We ran r²SCAN on TiLaOSe2 (C2/m) and found that its E_form is -2.44 eV per atom. We ran HSE06+D3 on Ca4HfN4 (P-1) and found that its E_form is -1.31 eV per atom. We ran r²SCAN on AlCu2S3 (Cc) and found that its E_form is -0.75 eV per atom. When TmMg16Al12 (I-43m) is calculated with r²SCAN, the E_form is -0.07 eV per atom. When molybdenum trifluoride (R-3c) is calculated with r²SCAN, the E_form is -2.60 eV per atom. We ran HSE on AlScAg2O4 (P-3m1) and found that its E_form is -2.14 eV per atom. When TaTe3 (Cmcm) is calculated with rev-vdW-DF2, the E_form is -0.28 eV per atom. We ran r2SCAN+U on Ruddlesden–Popper Sr3V2O7 (I4/mmm) and found that its E_form is -2.98 eV per atom. When Y5Pt2O12 (C2/m) is calculated with r²SCAN, the E_form is -2.80 eV per atom. We ran r²SCAN on Magnéli phase tetravanadium heptoxide and found that its E_form is -2.69 eV per atom. As measured, it has a formation enthalpy of -2663.6 kJ/mol (298 K). When In4Sb2Se9 (P-3c1) is calculated with HSE, the E_form is -0.42 eV per atom. When MgY2Te4 (Fd-3m) is calculated with r²SCAN, the E_form is -1.51 eV per atom. When PrLiO2 (P21/c) is calculated with HSE, the E_form is -2.82 eV per atom. We ran r²SCAN on lutetium stannate (Fd-3m) and found that its E_form is -2.79 eV per atom. When SnRh (P213) is calculated with r²SCAN, the E_form is -0.46 eV per atom. When Ga2Mn (P4/mmm) is calculated with r2SCAN+rVV10, the E_form is -0.17 eV per atom. We ran r2SCAN+rVV10 on InLa3Te6 (P21/m) and found that its E_form is -1.46 eV per atom. When ScEr3S6 (P21/m) is calculated with r2SCAN+rVV10, the E_form is -2.37 eV per atom. When Al4Sb3P (I-42m) is calculated with r2SCAN+rVV10, the E_form is -0.33 eV per atom. We ran r²SCAN on Sn2NiLi2 (I41/amd) and found that its E_form is -0.34 eV per atom. We ran r²SCAN on Ir3GdB2 (P6/mmm) and found that its E_form is -0.74 eV per atom. We ran HSE on PdDy2BaO5 (P4/mbm) and found that its E_form is -2.81 eV per atom. When wolframite-type scandium tantalate (P2/c) is calculated with r²SCAN, the E_form is -3.49 eV per atom. When Sn4TiO10 (P-421m) is calculated with r2SCAN+rVV10, the E_form is -2.22 eV per atom. We ran r²SCAN on Y3GaS6 (R3) and found that its E_form is -1.89 eV per atom. When LuAlO3 (Pnma) is calculated with r²SCAN, the E_form is -3.61 eV per atom. When Al2GaP3 (P3m1) is calculated with HSE, the E_form is -0.66 eV per atom. When BaAg4Te3 (Cmcm) is calculated with r2SCAN+rVV10, the E_form is -0.51 eV per atom. We ran GGA-PBEsol on Sc6GeSe5 (C2/m) and found that its E_form is -1.59 eV per atom. We ran r²SCAN on Sc3P2Te (P63/mmc) and found that its E_form is -1.65 eV per atom. We ran r²SCAN on AlTi2Si3 (Amm2) and found that its E_form is -0.55 eV per atom. We ran r²SCAN on MgNi3Si2 (Imm2) and found that its E_form is -0.48 eV per atom.